formula; symmetry; method; absorptive part of the interband relative permittivity at 0.5 eV; absorptive part of the interband relative permittivity at 0.75 eV; absorptive part of the interband relative permittivity at 1 eV; absorptive part of the interband relative permittivity at 1.25 eV; absorptive part of the interband relative permittivity at 1.5 eV; absorptive part of the interband relative permittivity at 2 eV
Y6AgGa2; Immm; r²SCAN; 44; 48; 39; 29; 23; 15